## Mg2Sc2Co (I4/mmm)
r²SCAN results
theoretical band-gap energy: 0.0 eV

## Na$_2$LaYTe$_2$S$_2$ (P2/m)
optB88-vdW results
theoretical band-gap energy: 1.4 eV

## Pd$_3$Al(101) surface (I4/mcm), 8.9 Å film
HISS results
theoretical band-gap energy: 0.0 eV

## SrY$_2$F$_8$ (C2/m)
HSE results
theoretical band-gap energy: 9.4 eV

## Mg$_8$La, slab cut parallel to the (110) plane, about 14 Å thick ({100} on the underlying cubic axes), with In for the outermost Mg
GGA-PBEsol results
theoretical band-gap energy: 0.0 eV

## Pd$_2$PTe$_3$ (P-3m1)
HSE results
theoretical band-gap energy: 0.0 eV

## Sr$_3$AsBi(100) surface (Pmmn), 4.8 Å film
r²SCAN results
theoretical band-gap energy: 0.3 eV

## SrNiSi$_2$(10-10) surface (R-3m), 6.7 Å film
r²SCAN results
theoretical band-gap energy: 0.0 eV

## Lu$_2$Sc$_2$InN$_5$ (C2)
HSE results
theoretical band-gap energy: 1.9 eV

## Ti$_2$FePtSb$_2$(110) surface (I-42d), 4.3 Å film
GGA-PBEsol results
remark: doubtful: the gap is so narrow that the bands may be crossed or inverted
theoretical band-gap energy: 0.1 eV

## La$_5$As$_4$Bi (I4/mmm)
r2SCAN+SOC results
theoretical band-gap energy: 0.0 eV

## Pt$_7$SnSb$_2$ (I4/mmm)
BEEF-vdW results
theoretical band-gap energy: 0.0 eV